r2SCAN+rVV10 gives C20H28N2O4 (P-1, no. 2) an energy spacing of the two uppermost valence bands of 0.30 eV.
r2SCAN meta-GGA predicts that FeVLiSi (F-43m, no. 216) has an energy spacing of the two uppermost valence bands of 0.00 eV.